Calculated properties

Tl2NbI4Br2 (space group C2/m) by r2SCAN+rVV10 -> hole mass 11° off the a-axis 1.7 m₀, hole effective mass along the b axis 2.8 m₀, hole effective mass at 11° from the normal to the ab plane 4.8 m₀
Cs7Au4At (space group Cm) by r²SCAN -> calculated band-gap energy 0.00 eV